First-principles data

SevenNet-0 (machine-learned potential) run on Pb3Ge in #12 finished: energy of formation = 0.09 eV per atom
GGA-PBEsol run on Mn2NiAuSb2 in #160 finished: energy of formation = -0.02 eV per atom
MACE-MPA-0 (machine-learned potential) run on NiRu in R-3m finished: energy of formation = 0.17 eV per atom
DFT-LDA run on ReFe3Ge8 in C222 finished: energy of formation = -0.11 eV per atom
r²SCAN run on Ni3AuIn2 in #107 (remark: doubtful: it includes the strain energy of another functional's geometry) finished: energy of formation = -0.04 eV per atom
GGA-PBEsol run on YSc2N3 in #63 (remark: doubtful: it includes the strain energy of another functional's geometry) finished: energy of formation = -1.96 eV per atom
DFT-LDA run on HfNbN2 in P-6m2 finished: energy of formation = -1.67 eV per atom
PW91 run on Ga4Sb3As in P3m1 (remark: doubtful: it includes the strain energy of another functional's geometry) finished: energy of formation = -0.19 eV per atom
GGA-PBEsol run on SiSn in #186 finished: energy of formation = 0.15 eV per atom
GGA-PBEsol run on Au4PbSiSb4 in #38 finished: energy of formation = 0.17 eV per atom
DFT-LDA run on Ga2CS in #156 finished: energy of formation = -0.09 eV per atom
SevenNet-0+D3(BJ) (machine-learned potential) run on YScAl2O6 in #164 finished: energy of formation = -3.35 eV per atom
PET-OMat-S (machine-learned potential) run on NaCuSe in #129 finished: energy of formation = -0.60 eV per atom
rev-vdW-DF2 run on Al2B2N3P in #187 finished: energy of formation = 0.95 eV per atom
MACE-MPA-0 (machine-learned potential) run on Ca2TiSnO6 in R3m finished: energy of formation = -2.74 eV per atom
r2SCAN+rVV10 run on SnSi4CGe4 in #160 (remark: doubtful: it includes the strain energy of another functional's geometry) finished: energy of formation = 0.34 eV per atom